Within MACE-MPA-0 (machine-learned potential), CsSr2SbO in P4/mmm is found to have an elastic modulus C44 of 10.98 GPa, a Poisson's ratio from the Hill-averaged bulk and shear moduli of 0.273, a polycrystalline longitudinal sound velocity of 3.590 km/s, a polycrystalline shear wave velocity of 2.007 km/s and a Debye temperature Θ_D from the average sound velocity of 213.2 K.
Within r2SCAN meta-GGA, AgAlSe2 in P42/m is found to have a wavenumber of the lowest-lying optical phonon at the Brillouin zone centre (negative if imaginary) of 32.80 1/cm.
Within HSE06 hybrid DFT, Pb4SeTe3 in P4/mmm (biaxially strained by -3% in the (110) plane) is found to have a calculated E_gap of 0.55 eV.
PdCl4 in I41md was studied in PBEsol+DMFT, where its calculated E_gap equals 0.35 eV.
Within r2SCAN meta-GGA, Ti3Se in Cmcm (at the lattice parameters of Ti3S) is found to have a nearest-neighbor distance averaged over all atoms of 2.523 Å and a mean Se-site bond distance (CN = 9) of 2.553 Å.
Within DFT (PBEsol), Cs2AcLaSe2S2 in P2/m is found to have a hole effective mass (harmonic mean over directions) of 0.602 m0, a G_H of 19.26 GPa, a Young's modulus (Voigt–Reuss–Hill average) of 48.91 GPa, a highest Γ-point phonon frequency of the simulation cell of 216.3 1/cm, an energy relative to the composition-weighted average of Cs2AcLaS4 and Cs2AcLaSe4 in their P2/m forms of 12.61 meV per atom and a Poisson's ratio from the Hill-averaged bulk and shear moduli of 0.270.
M'-type YTaO4 (biaxially strained by +2% in the (100) plane) was studied in DFT (PBEsol), where its static k value equals 17.7.
Within CAM-B3LYP, TlInCl2F4 in C2/m is found to have a calculated E_gap of 5.40 eV.